[r2SCAN+rVV10] TiN/o-HfO2/TiN stack in short circuit ((001)-oriented Pca2_1 film, Ti-terminated (111) electrodes), 8 cation planes thick, rock-salt TiN strained to fit the film, abrupt single-domain model, polarization counted from cubic fluorite, with 1/2 O added for each outermost cation at its top interface, polarized toward the top interface, planes counted from the interface that the polarization points away from (remark: not checked against measurements): layer-averaged cation Bader charge (cation layer 1) = 2.17 e, layer-averaged cation Bader charge (cation layer 2) = 2.65 e, layer-averaged cation Bader charge (cation layer 3) = 2.65 e, layer-averaged cation Bader charge (cation layer 4) = 2.66 e, layer-averaged cation Bader charge (cation layer 5) = 2.66 e, layer-averaged cation Bader charge (cation layer 6) = 2.65 e